Simulation summary

formula & space group & case & functional & remark & result \\
\hline
baddeleyite (O$_{2}$Zr) & - & Zr-site Al complexed with a vacancy on the O sublattice, charge +2, spin 1/2, on the O site with 3 Zr at a mean 2.09 Å, about C1 symmetry, nucleus: O with 1 Al at 1.86 Å and 1 Zr at 2.15 Å, with the most spin & PBEsol on HSE06 geometries & - & Fermi contact hyperfine coupling a$_{iso}$ of ¹⁷O -28.0 MHz; anisotropic ¹⁷O hyperfine coupling constant b (A∥ = a + 2b) -96.8 MHz; e²qQ/h for ¹⁷O -8.87 MHz; site spin magnetisation (Voronoi-cell integration) 0.642 electrons \\
amorphous phase of In-Ga-Zn-O with 2:3:1 cation stoichiometry & - & O atom (neighbours Ga at 1.90 Å (which has 4 O), Zn at 2.03 Å (4 O), In at 2.08 Å (4 O), In at 2.41 Å (5 O); 2.58 Å from the defect) at an O vacancy (charge +2; the missing O was bonded to 4 In; nearest metals In at 2.0 Å, In at 2.3 Å, In at 2.3 Å, In at 2.4 Å and Ga at 3.8 Å), 1 eV broadening, energy scale calibrated to ZnO's measured peak & r2SCAN with a full core hole & such values missed their lab check; a learned potential made the glass; includes a lasting rearrangement of the glass & onset energy of the oxygen K-edge NEXAFS spectrum at the 0.25 Mb level 532.16 eV; center of gravity of the O K-edge absorption from 528 to 548 eV 538.22 eV; photon energy of the 1st of 2 absorption maxima at the oxygen K edge 534.0 eV; position of the 2nd of 2 oxygen K-edge absorption peaks 537.1 eV \\
the reaction CH3CH2I* → C2H5* + I* on Mo(110) precovered with 1.7 PhEt per nm² & - & 1.75 nm² cell, PhEt: ethylbenzene & RPBE//rev-vdW-DF2 & not checked against measurements; the search may have missed a lower arrangement of the layer & ΔE$_{r}$ (each adsorbed species calculated separately) -1.65 eV \\
third transition state in the aqueous cleavage of the Si-As bond of SiH2(OH)-AsH2 (a cluster model of arsenic-doped silicon) by acid hydrolysis with H3O⁺ & - & 3 further explicit waters, etchant at 1 mol/L, associative path; at this point: Si-As breaks and H transfer & B3LYP-D4/C-PCM & the vibrations don't confirm a saddle & distance between the central Si and the leaving As 2.594 Å; magnitude of the imaginary frequency ν‡ 20 cm⁻¹ \\
α-cristobalite SiO2(101) with 4.9 single silanols per nm² & - & band of the torsion of OH bonded to Si (one mode per cell) at the reacting site after the step Ge-O-H* + HfCl4 → Ge-O-HfCl3* + HCl (earlier: GeCl4 binds at O-H and loses Cl as HCl, then H2O replaces the grafted group's Cl with OH, releasing HCl (three times)), 1.6 nm² cell & r2SCAN+rVV10 & such values missed their lab check in r2SCAN+rVV10; the product may have lower forms; less sure, as it couples to atoms that were held & harmonic vibrational frequency 544 cm⁻¹; ω$_{harm}$ (D in place of H) 404 cm⁻¹ \\
amorphous phase of In-Ga-Zn-O with 1:4:1 cation stoichiometry & - & O atom (bonded to 1 In, 1 Ga and 1 Zn; 2.82 Å from the defect) at interstitial H (charge -1; as H on metal; nearest metals Zn at 1.7 Å, In at 1.8 Å, Ga at 2.8 Å, Ga at 2.9 Å and Ga at 3.4 Å) & HSE06 on r2SCAN geometries & such values missed their lab check; a learned potential made the glass; usually not the lowest form at this charge & oxygen-17 quadrupolar coupling C_Q 3.77 MHz \\
zircon-type HfO$_{4}$Si & - & Hf-site Pt, in the growth that favours it most, with chemical potentials relative to the elements of 0 eV for Pt and -9.45 eV for Hf & r2SCAN with HSE06 band edges & not checked against measurements & formation energy in the +2 charge state with the Fermi level at the valence band maximum 3.21 eV; formation energy in the 0 charge state with the Fermi level at the valence band maximum 3.72 eV; formation energy in the -1 charge state with the Fermi level at the valence band maximum 6.61 eV; formation energy in the -2 charge state with the Fermi level at the valence band maximum 10.63 eV; formation energy in the -3 charge state with the Fermi level at the valence band maximum 16.23 eV; formation energy with the Fermi level at midgap 2.99 eV \\
BN & F$\bar{4}$3m, no. 216 & B-site Fe, charge -2, 3 unpaired electrons, no free-carrier scattering, 1e20 defects/cm³ & HSE06 (partly with r2SCAN force constants) + T-matrix and Boltzmann transport & the same calculation in r2SCAN missed its lab check on dopants that give free carriers; the defect's scattering is probably a little low; leaves out scattering by the defect's spin or reorientation; from a small supercell, whose images affect the defect strongly & κ$_{lat}$ at 300 K with the defect modeled as a pure force-constant perturbation 445 W/mK \\
Si0.5Ge0.5(100)-(2×1), with one H on each dimer atom & - & etch step (*Ge)(*GeH)(*Si)SiH + Cl2(g) → (*Ge)(*GeH)SiHCl + *SiCl (Cl2 breaking the Si-Si back bond), at the Si that starts bonded to H at 1.49, Si at 2.36, Ge at 2.40 and Ge at 2.45 Å, whose 2.36 Å bond breaks, 1.22 nm² cell & HSE06-D3(BJ)//r2SCAN+rVV10 & its k-points omit Γ, so the gap may be too wide; one random arrangement of the alloy & calculated energy gap E$_{g}$ of the thin slab with its surface states prior to the reaction 2.07 eV; highest occupied level of the slab relative to the vacuum level before reaction -5.27 eV; slab conduction band minimum (CBM) including surface states, relative to vacuum, before reaction -3.20 eV; calculated HOMO–LUMO gap of the thin slab after the step (including surface states, any gaseous product removed) 2.12 eV; vacuum-referenced energy of the slab's highest occupied state after reaction and desorption of any volatile product -5.61 eV; lowest unoccupied eigenvalue of the reacted slab, referenced to the vacuum level, with no gas-phase products present -3.49 eV \\
Si(100)(2×1)-Cl, one Cl atop each dimer atom & - & etch step (*Si)2(*SiCl)SiCl + Cl(g) → (*Si)(*SiCl)SiCl2 + *Si• (Cl• breaking the Si-Si back bond; biaxially strained by -2%), 1.14 nm² cell & r2SCAN+rVV10 & not checked against measurements; its electronic state is in doubt; without the halogen atom's spin-orbit coupling & reaction energy referenced to the separated reactants -1.36 eV \\
rock salt AlN with Be on 25% of the cation sites and Ti on 25% of the cation sites & - & stress-free, one quasi-random Al24Be12Ti12N48 cell & r2SCAN+rVV10 & not checked against measurements & a lattice parameter 4.080 Å \\
monoclinic HfO$_{2}$ & P2$_{1}$/c, no. 14 & Hf-site Ti complexed with a vacancy on the O sublattice, on the O site with 3 Hf neighbours at a mean 2.08 Å, net spin 2 μB at charge 0 and 1 μB at charge -1, in a metastable form at charge -1 & DFT-HSE06 & - & ΔQ (0/-1) 3.26 amu^½ Å; maximum displacement of any atom between the q = 0 and q = -1 geometries 0.19 Å \\
(100) face of MgO with no adsorbed species & - & one impact of a neutral 50 eV Ar atom, incident along the normal, aimed at a point 0.1 Å from the highest atom, which is O, on a line that passes 0.09 Å from O at the top and 0.10 Å from Mg 2.1 Å below the top, slab at 0 K, depths below the host's highest atom, negative above it & r2SCAN molecular dynamics & one trajectory, not a mean & rise in potential energy 0.8 fs into the simulation -0.03 eV; rise in potential energy 5 fs into the simulation 0.09 eV; rise in potential energy 9.2 fs into the simulation 1.26 eV; rise in potential energy 13.5 fs into the simulation 8.00 eV; rise in potential energy 18.6 fs into the simulation 17.80 eV; rise in potential energy 27.3 fs into the simulation 22.41 eV \\
glassy MgSiO$_{3}$ & - & one Ar atom, at one cell's lowest site, centred 2.47 Å from the nearest atom of the undisturbed glass, closest contact Ar to O 2.74 Å & PBE0-D3(BJ) on r2SCAN+rVV10 geometries & not checked against measurements; a learned potential made the glass; bonds of the glass change & incorporation energy E$_{inc}$ (free-gas reference, negative means bound) 0.42 eV \\
gas-phase addition reaction of CrO$_{2}$Cl$_{2}$ with NH$_{3}$ giving Cr(NH$_{2}$O)(OH)Cl$_{2}$ & - & - & PBE0-D3(BJ)//ωB97X-D3(BJ) & not checked against measurements; spin-contaminated; part of the path wasn't followed, so the barrier may be higher; one step's saddle wasn't found in DFT & TS enthalpy at 298 K relative to separated reactants (singlet pathway, step 1 of 2) 76.3 kJ/mol \\
B-doped silica glass with B/Si = 4/15 (simulated as Si$_{30}$B$_{8}$O$_{72}$) & - & reaction Si-O + HCl → Si-Cl + H-O of one molecule with one Si-O bond, at one 1.62 Å bond picked for a low transition state, with the attacked Si bonded to 4 O, and the leaving O to 1 B and 1 Si at an angle of 136° to the bond & rev-vdW-DF2 on r2SCAN+rVV10 geometries & barely checked against measurements; the glass is a bond-switching model; probably about 0.2 eV too low, to judge by coupled cluster on molecules & ΔE‡ (relative to the separated gas molecule and glass) 0.70 eV; reaction barrier measured from the molecule's most stable state beside the bond 0.96 eV \\